Computed values

When the reaction O-H* + Ge2H6 → O-GeH3* + GeH4 (first ligand exchange; GeH3 = germyl) on α-cristobalite SiO2(101) with 4.9 single silanols per nm² (1.63 nm² cell) is calculated with transition-state theory on HSE06-D3(BJ)//r2SCAN+rVV10 with a ωB97M-V cluster correction (remark: r2SCAN+rVV10 missed its lab check on barriers), the log10(k$_f$/s⁻¹) at 300 °C starting from the adsorbed pre-reaction complex is -6.0 and the log10(k$_f$/s⁻¹) at 400 °C starting from the adsorbed pre-reaction complex is -3.4.